{"compound": "vanadium monotelluride", "space_group": "Cmcm", "method": "AM05", "largest spin moment on one atom [μB]": 1.881}